First-principles data

Q: What does r2SCAN+rVV10 give for a Ti atom (in C6H18N3O3Ti; bonded to 3 N, and to O of the surface) of the adsorbed product of the step O-Ti(NMe2)3* + O3 → O-Ti(NMe2)2(NMeCH2-OOOH)* (earlier: Ti(NMe2)4 binds at O-H and loses NMe2 as HNMe2) on OH-terminated anatase TiO₂(001) (4.7 terminal OH nm⁻²) (at a coverage of 0.78/nm²) (remark: the real surface's full reconstruction is left out; the product may have lower forms)?
A: The shortest Ti–N bond is 1.87 Å, the longest Ti–N bond length is 1.94 Å, the adsorbate–surface Ti–O bond length is 1.89 Å and the z coordinate relative to the highest non-hydrogen atom of the slab without adsorbate is 1.9 Å.

Task: estimate the r2SCAN+rVV10 result for a surface Ti atom (bonded to 5 N, and to Cl of the adsorbate; level with the adsorbate-free surface's top heavy atom; one of 3 alike) beside intact adsorbed InCl3 on bare TiN(100) (coverage 0.86 per nm²) (remark: partly dissociated, with a bond stretched by over 18%).
Answer: shortest Ti–N bond 2.11 Å, longest Ti–N bond length 2.13 Å and Ti–Cl(ads) bond length 2.45 Å